Compound	System	Theory	Remark	Result
amorphous InGaZnO4 generated with a cooling rate of 3 K/ps	O atom (bonded to 1 Ga and 2 Zn; 3.66 Å from the defect) at an O vacancy (charge +2; the missing O was bonded to 1 In, 1 Ga and 2 Zn; nearest metals Ga at 1.9 Å, In at 2.1 Å, Zn at 2.5 Å, Zn at 2.5 Å and In at 3.7 Å)	HSE06 on r2SCAN geometries	such values missed their lab check; a learned potential made the glass	¹⁷O quadrupole coupling constant (C_Q) 5.38 MHz
a-HfO2 functionalized with OH at 6.7 groups/nm²	C atom (in C3H9Si; bonded to 3 H and Si; one of 3 alike) of the adsorbed product of the step O-H* + SiMe3(NMe2) → O-SiMe3* + HNMe2, θ = 0.84 nm⁻²	PBEsol ΔSCF on r2SCAN+rVV10 geometries	not checked against measurements; one small patch, and a learned potential made the glass; the product may have lower forms	C 1s binding energy shift vs. C bound to 3 H and Si in gas-phase DMATMS -1.25 eV
solid Cu2(C7H12N3)2 (C7H12N3 has SMILES C1CN=C2[N-]CCCN2C1)	molecular crystal in the P21/c structure, primitive cell of 2 formula units	rev-vdW-DF2	-	average copper–nitrogen bond length 1.862 Å; mean bridged Cu-Cu distance 2.444 Å; minimum intermolecular H–H distance 2.16 Å; intermolecular d_min(C···H) 2.76 Å; intermolecular d_min(N···H) 2.84 Å; intermolecular d_min(Cu···C) 3.54 Å
Si(111), with one F on each top Si atom	etch step (*Si)3SiF + CF3(g) → (*Si)2SiF(CF3) + *Si• (CF3• breaking the Si-Si back bond), 1.15 nm² cell	r2SCAN+rVV10	this method missed its lab check on barriers; its electronic state is in doubt; semilocal DFT tends to lower or remove radicals' barriers	reverse barrier height referenced to an intermediate 0.83 eV